| Crystal | Space group | System | Theory | Remark | Result | measured |
|---|---|---|---|---|---|---|
| Hf2TiSnO8 | Immm | - | DFT (PBEsol) | - | mean distance from Sn to its 6 nearest neighbours 2.075 Å | - |
| GaAs | - | (110)-oriented slab, film thickness ~8 Å | HSE06@PBE | - | calculated band gap 1.7 eV | - |
| In5AlAs6 | P1 | Mg at the In position (site 2 of 5), 1 out of 20 | DFT (r2SCAN) | doubtful | substitution energy 0.1 eV | - |
| α-CdSO4 (100) | - | d_slab = 6.6 Å | HSE06@PBE | - | ionization potential 8.9 eV | - |
| MoSnSi | P3212 | - | MACE-MPA-0 (machine-learned potential) | - | volume 16 Å³/atom | - |
| PtPdSi2 | Pmc21 | (010) surface, 17.8 Å film | DFT (PBE) | - | density of states within about 0.2 eV of the Fermi level 0.420 states/eV per atom | - |
| NaLiTaNbS6 | R3 | - | PET-OMat-S (machine-learned potential) | - | formation energy -1.0 eV/atom | - |
| zircon-type BNbO4 (110) | - | d_slab = 4.4 Å | PET-OMAD-S (machine-learned potential) | - | surface energy 1.4 J/m2 | - |
| Ba2SrPbTi4O12 | Cm | - | DFT (PBE) | doubtful | hole mass (harmonic mean over directions) 1.407 m_e | - |
| Pd2InSb (100) | Pmn21 | d_slab = 5.9 Å | DFT (PBEsol) | - | surface energy 1.1 J/m2 | - |
| SnGeSi | C2/m | (001) surface, 5.3 Å film, hydrogen-capped | DFT (PBEsol) | - | calculated band gap 1.2 eV | - |
| NbVO5 (010) | Cm | d_slab = 7.4 Å | hybrid DFT (HSE06) | - | electron affinity 4.6 eV | - |
| CaPb | P4/mmm | - | DFT (PBE) | doubtful: the cell and its end members may not have kept one structure | energy of mixing from Ca and Pb in the Fm-3m structure -533.6 meV/atom | - |
| TiCoNiSi6 (100) | I4mm | d_slab = 7.2 Å | DFT (LDA) | - | work function 4.9 eV | - |
| Fe | Fm-3m | (110) surface, 6.0 Å film | PW91 | doubtful | surface energy 3.4 J/m2 | Fe (phase not stated): mean surface energy = 2.1 J/m² (generally measured just below melting point) |
| wurtzite AlN | P63mc | neutral N vacancy, 36-atom cell | DFT (PBEsol) | - | largest spin moment on one atom 0.039 μB | - |